First-principles data

Q: What does DFT-r2SCAN give for YbSb2O4Cl (P4/mmm)?
A: The cell volume per atom is 15.4 Å³ per atom.

Q: What does r2SCAN+rVV10 give for NaCs2As7 (P21/c, monoclinic)?
A: The enthalpy of formation is -0.46 eV per atom.

Q: What does DFT-r2SCAN give for Rh6Ni2V (C2/m, monoclinic)?
A: The cell volume per atom is 13.0 Å³ per atom.

Task: estimate the DFT-r2SCAN result for Sn2FeNb (I4mm, tetragonal).
Answer: Nb 4d PDOS at EF (states/eV/Nb atom) 1.10, Fe 3d PDOS at EF (states/eV/Fe atom) 0.43, Sn 5s PDOS at EF (states/eV/Sn atom) 0.087 and Sn 5p PDOS at EF (states/eV/Sn atom) 0.18

Q: What does DFT-r2SCAN give for CuRh4Mg5 (P4/mmm, tetragonal)?
A: The ε2 at 3 eV excluding the intraband (Drude) term is 7.7 and the ε2 at 5 eV excluding the intraband (Drude) term is 5.0.

Task: estimate the DFT-r2SCAN result for Y2SiO4S (Pbcm, orthorhombic).
Answer: number of 3p electrons per sulfur atom in filled states 4.8 and occupied S 3p band center relative to the valence band maximum -2.00 eV

Q: What does r2SCAN+rVV10 give for ZrSe2Br2 (P-1)?
A: The cell volume per atom is 27.9 Å³ per atom.

Task: estimate the DFT-r2SCAN result for LaY7Sc2 (Immm).
Answer: La 5d PDOS at EF (states/eV/La atom) 1.00, La 4f PDOS at EF (states/eV/La atom) 0.15, Y 4d PDOS at EF (states/eV/Y atom) 1.01 and Sc 3d PDOS at EF (states/eV/Sc atom) 1.19